{"compound": "SiO2", "space_group": "P3_121", "system": "trigonal α-quartz lattice, (11-20)[0001] shear loading, other strains unconstrained", "method": "DFT-PBEsol", "remark": "the indices depend on the axes' setting, which may be turned 180° about c from the usual one", "Cauchy shear stress at 1.4% shear strain [GPa]": 0.62, "Cauchy shear stress at 3.5% shear strain [GPa]": 1.55, "Cauchy shear stress at 7% shear strain [GPa]": 2.89, "Cauchy shear stress at 8.8% shear strain [GPa]": 3.49, "Cauchy shear stress at 9.6% shear strain [GPa]": 3.64}
{"compound": "bare Cu(111)", "system": "C atom (bonded to 2 H, O and C) of intact adsorbed BuOH, coverage 1.14 per nm²", "method": "PBEsol ΔSCF on r2SCAN+rVV10 geometries", "remark": "not checked against measurements", "core-level C 1s binding-energy shift (relative to C bonded to 2 H, O and C in gaseous BuOH, after adding the adsorbate-free surface's work function) [eV]": -0.81}